Calculated properties

r2SCAN meta-GGA run on O12 Pt1 Te3 Tl2 (space group No. 166) finished: mh (∥ ab) = 3.6 mₑ, hole effective mass along c = 1.7 mₑ